DFT results

[hybrid DFT (HSE06)] NiRb₂Br₅ [I4mm], (100) face, thickness t = 11.1 Å: average nearest-neighbor distance = 2.684 angstrom, z_max − z_min of the slab's atomic positions = 10.75 angstrom, minimum atomic pair distance r_min = 2.366 angstrom
[DFT (r2SCAN)] TiV5Sn2 [P-4m2], Ge substituting for Sn, 1 in 8: a = 4.981 angstrom, unit-cell edge length c = 4.916 angstrom, mean dopant–neighbour distance over the 12 closest atoms = 2.672 angstrom, relative change in volume per atom = -1.370 %